According to r2SCAN+rVV10, K2NaAu (Cmcm) has an enthalpy of formation of -0.11 eV/atom.

At the r2SCANh level, K2Li2BaNiAs2S2 (Pmma, no. 51) shows an enthalpy of formation of -1.19 eV/atom.

According to DFT-HSE06, SrBePH (P3m1, no. 156) has an enthalpy of formation of -0.82 eV/atom.

At the DFT-r2SCAN level, La8Mg3AgSi8 (P4/m, no. 83) shows an enthalpy of formation of -0.69 eV/atom.

At the r2SCAN+rVV10 level, Cr22VReO72 (Pm, no. 6) shows an enthalpy of formation of -1.67 eV/atom.

At the r2SCAN+U level, MgFe5V6O24 (P1, no. 1) shows an enthalpy of formation of -2.11 eV/atom.

According to DFT-r2SCAN, Mg3Ni2 (Cmmm, no. 65) has an enthalpy of formation of -0.02 eV/atom.

At the DFT-r2SCAN level, HgIr2Se4 (P21/m, no. 11) shows an enthalpy of formation of -0.28 eV/atom.

At the DFT-r2SCAN level, ScIrO4 (P21/c, no. 14) shows an enthalpy of formation of -2.06 eV/atom.

According to r2SCAN+rVV10, In2SiO5 (C2/c) has an enthalpy of formation of -2.34 eV/atom.

According to DFT-r2SCAN, Lu2W2O9 (Cmc21, no. 36) has an enthalpy of formation of -2.93 eV/atom.

At the DFT-r2SCAN level, Pd11Ag24Te (P1, no. 1) shows an enthalpy of formation of -0.08 eV/atom.